Formula; Space group; Case; Functional; Remark; Result
gas-phase electron-impact dissociative ionization e + Si₂H₄ → SiH₂⁺ + SiH₂ + 2e; -; parent molecule: disilene; B2GP-PLYP-D3(BJ)//ωB97X-D3(BJ); not checked against measurements; thermochemical threshold energy at 0 K 11.53 eV
appearance of Cl⁺ from gaseous TaCl₅ under electron impact (co-products: TaCl₄ + 2 e⁻); -; -; B2GP-PLYP-D3(BJ)//ωB97X-D3(BJ); not checked against measurements; thermochemical threshold energy at 0 K 16.61 eV
gas-phase dissociative electron attachment e⁻ + Pd(allyl)F → Pd(allyl)⁻ (rearranged) + F; -; -; PBE0-D3(BJ)//ωB97X-D3(BJ); not checked against measurements; thermochemical threshold energy at 0 K 3.42 eV
unsupported (011) nanosheet comprising 12 cationic layers of orthorhombic Pca21-Hf₀.₅Zr₀.₅O₂; -; polar axis c, Hf and Zr in alternate planes, with 3 H2O taken up on each face and 1 × (H⁺ taken off on the positive face and H⁺ added on the negative face) per 37 Å² cell; PBEsol on r²SCAN+rVV10 geometries; "not checked against measurements; some molecules are loosely bound and turn easily; sensitive to the arrangement of H"; vacuum level at the polarization's positive face minus that at its negative face -0.05 eV
ionization equilibrium [Co(C₆H₅O₇)(H₂O)₃]⁻ ⇌ H⁺ + [Co(C₆H₅O₇)(OH)(H₂O)₂]²⁻ in water; -; ligand, in any protonation state: citrate; r²SCAN-D4/SMD//B3LYP-D4 with 12 explicit outer waters; "the same calculation in ωB97M-V/SMD missed its lab check; the method's mean absolute error on like measurements is 2.6 log units"; pKa at 25 °C 11.0
amorphous In-Ga-O with In:Ga = 3:1; -; "Ga atom (bonded to 4 O; 3.15 Å from the defect) at interstitial H (charge -1; as a hydroxyl; nearest metals In at 2.6 Å, Ga at 2.8 Å, Ga at 2.8 Å, In at 2.9 Å and Ga at 3.0 Å)"; r²SCAN; "such values missed their lab check; a learned potential made the glass; it may ionize in a larger cell; metals trap two of the electrons, and in HSE06 such forms are almost never as stable as charge +1"; "quadrupole coupling C_Q of ⁷¹Ga 22.5 MHz; field-gradient asymmetry η 0.84"
reaction HCl + In(OH)₂(OInF(OH)(H₂O))(H₂O) → InFCl(OH)(H₂O) + In(OH)₃(H₂O) in water; -; undissociated molecules at 1 mol/L in pure water, no explicit solvent; ωB97M-V/SMD//B3LYP-D4; checked against only a few measurements; "Gibbs energy of reaction at 25 °C -49.9 kJ/mol; electronic energy of reaction -30.1 kJ/mol"
underdense amorphous InGaZnO₄ of density 5.53 g/cm³; -; "In atom (bonded to 6 O; 2.79 Å from the defect) at an O vacancy holding one H (charge -1; as H on metal; the missing O was bonded to 2 In, 1 Ga and 1 Zn; nearest metals Zn at 1.9 Å, Ga at 2.0 Å, In at 2.6 Å, In at 2.8 Å and Ga at 3.2 Å)"; HSE06 on r²SCAN geometries; "such values missed their lab check, which had only other elements; a learned potential made the glass; metals trap two of the electrons, and in HSE06 such forms are almost never as stable as charge +1"; quadrupole coupling C_Q of ¹¹⁵In 227 MHz
clean Si0.5Ge0.5(001)-2×1, strained to the lattice of Si (−2.0%); -; reaction AsH3(g) → AsH2* + H* (dissociative adsorption) at the two atoms of one dimer (bare Ge and bare Ge), 2.36 nm² cell; rev-vdW-DF2//r²SCAN+rVV10; "not checked against measurements; one random arrangement of the alloy"; "adsorption energy before reaction (negative if bound) -0.67 eV; reaction energy (from the separated reactants to the product) -1.39 eV"
one N atom replacing one O atom in amorphous Ga-Zn oxide (Ga:Zn atomic ratio 2:1); -; charge -1, as a nitride ion, with N bonded to Ga at 1.86 Å, Ga at 1.86 Å, Ga at 1.89 Å, Zn at 2.05 Å; r²SCAN; a learned potential made the glass; "highest harmonic wavenumber of the defect's atoms, with the host held 818 cm-1; Bader charge of that N -1.62 e"
InP (F-43m) with Ge on 1.56% of the P sites (3.1×10²⁰ cm⁻³); -; periodic array of neutral dopants, at the undoped r2SCAN+rVV10 lattice, no spin-orbit coupling; LAK on r²SCAN geometries; "not checked against measurements; its carriers are neither clearly free nor bound; the valence band edge is ill-defined"; "computed mean energy of the majority-spin impurity band in the gap (above the valence band edge) 0.07 eV; computed bottom of the majority-spin impurity band in the gap (above the valence band edge) 0.03 eV; computed top of the majority-spin impurity band in the gap (above the valence band edge) 0.15 eV; filling of the majority-spin impurity band in the gap 75 %; share on Ge of the majority-spin impurity band in the gap 14 %; share on Ge's neighbors of the majority-spin impurity band in the gap 14 %"
Pd (palladium); #225; vacancy-trapped carbon, C next to 5 Pd, including the vacancy's formation, C taken from CH4 with release of H2; r²SCAN; "not checked against measurements; run without spin, though r2SCAN would give the crystal moments; a site further from the vacancy may bind it more"; "solution energy (without zero-point energy) 2.88 eV; solution energy (with zero-point energy) 2.32 eV"
gaseous SiCl4(thf); -; thf: tetrahydrofuran; PBE0-D3(BJ); -; "Si-Cl distance (centre to ligand) 2.027 Å; Si-O distance (centre to ligand) 3.323 Å; intrinsic atomic orbital charge on the central Si 1.13 e; Bader charge on the central Si 2.96 e"
amorphous mixed oxide of indium, gallium and zinc in the atomic proportions 5:1:3; -; "O atom (neighbours In at 2.13 Å (which has 5 O), In at 2.14 Å (5 O), In at 2.21 Å (6 O), In at 2.24 Å (6 O); 3.0 Å from the defect) at interstitial H (charge -1; as H on metal; nearest metals In at 2.0 Å, In at 2.0 Å, Zn at 2.4 Å, Zn at 2.8 Å and In at 3.6 Å)"; LAK ΔSCF on r²SCAN geometries; "not checked against measurements; a learned potential made the glass; usually not the lowest form at this charge; without the cell's charged background, about 0.2 eV higher per unit of positive charge"; core-level O 1s binding-energy shift (relative to its element's mean in the defect-free film) -0.03 eV
dissociation step *Al(CH₃)₂Br → *Al(CH₃)Br + *CH₃ on the (110) facet of W; -; -; harmonic transition-state theory on RPBE//rev-vdW-DF2; "a bond is so stretched that an adsorbate may be little more than its pieces; no saddle, as the path falls straight to the products; a reactant or product has no intact minimum"; log10 of the backward rate constant in s⁻¹ (300 °C, per site at unit coverages) 7.9
AlN(0001), with NH2 on three in four of the top Al atoms and NH3 on the rest; -; reaction NH2* + aniline → NHPh* + NH3, 1.00 nm² cell; optB88-vdW//r²SCAN+rVV10; "r2SCAN+rVV10 missed its lab check on barriers; a higher saddle may lie on the way; the polar slab has an unscreened field; the saddle may be that of another motion"; "activation barrier (from the adsorbed state) 1.76 eV; transition-state energy (relative to the separated reactants) 1.02 eV"
a-Ga-Zn-O (Ga:Zn = 1:1) containing an O_i defect; -; at a site where it rests at charge 0 as a peroxide ion, with O bonded to Zn at 2.10 Å, Ga at 2.25 Å, Ga at 2.27 Å, Zn at 2.34 Å, and O bonded to Zn at 1.98 Å, Zn at 2.06 Å, Zn at 2.06 Å; HSE06 (relaxed in HSE06); "a learned potential made the glass; not checked against measurements, and a related check on crystals missed; one site in one model"; "transition level below conduction band (0/-1) 1.20 eV; transition level below conduction band (-1/-2) 1.82 eV; transition level above valence band (0/-2) 1.46 eV; transition level above valence band (0/-1) 1.77 eV; transition level above valence band (-1/-2) 1.15 eV"
substitutional tantalum on an ruthenium site in a-Ru₅₀Ta₅₀; -; mean over sites; PBEsol on r²SCAN geometries; "the same calculation in r2SCAN missed its lab check; a learned potential made the glass; only 2 sites gave a value; sites were chosen for an easy hop of the host's atom"; activation energy of the vacancy hop relative to Ru's own (barrier difference less binding) -0.32 eV
the gas-phase ligand exchange NbBr5 + AlH3 → NbHBr4 + AlH2Br; -; -; r²SCAN-D4//ωB97X-D3(BJ); not checked against measurements; transition-state enthalpy at 298 K (relative to the separated reactants, singlet path, step 2 of 2) -103.9 kJ/mol
W(N(CH3)2)2 adsorbed on Si-terminated tetragonal WSi2(112); -; -; r²SCAN+rVV10//rev-vdW-DF2; the same calculation in rev-vdW-DF2 missed its lab check; formation energy (against W(s), CH4(g), NH3(g) and H2(g)) 2.25 eV
an isolated pair of neutral Ba and La atoms; -; lowest electronic state found, classical scattering by the repulsive part of the potential, by centre-of-mass energy; scalar-relativistic LDA; not checked against measurements; "momentum-transfer cross section (at 100 eV) 6.58 Å²; momentum-transfer cross section (at 300 eV) 4.02 Å²; momentum-transfer cross section (at 1000 eV) 2.15 Å²; momentum-transfer cross section (at 3000 eV) 1.14 Å²"
reaction Ir(EtCp)(cod)(g) + 9/2 CH3CH2OH(g) → Ir(s) + 9/2 CH3CHO(g) + 15/2 C2H4(g); -; cod: 1,5-cyclooctadiene; RPBE//rev-vdW-DF2; this method missed its lab check, putting depositions too far uphill; "electronic reaction energy 3.99 eV; reaction free energy with each gas at 1 bar (200 °C) -2.45 eV; reaction free energy with each gas at 1 bar (300 °C) -3.61 eV; reaction free energy with each gas at 1 bar (400 °C) -4.77 eV"
clean RuAl(110); -; "surface Ru atom (bonded to 6 Al and 4 Ru, and to Cl and Al of the adsorbate; 0.1 Å above the adsorbate-free surface's top heavy atom) beside intact adsorbed AlMe2Cl, coverage 1.00 per nm²"; PBEsol ΔSCF on r²SCAN+rVV10 geometries; "its lab check passed, but had no case like this; at best metastable, as a reacted form is lower"; core-level Ru 3d5/2 binding-energy shift (relative to the substrate's own line) 0.12 eV
WF₆ adsorbate on a bare hexagonal La₂O₃(0001) slab; -; coverage 0.83 per nm², intact; rev-vdW-DF2//r²SCAN+rVV10; "not checked against measurements; a bond of the surface opens"; adsorption energy (negative if bound) -2.25 eV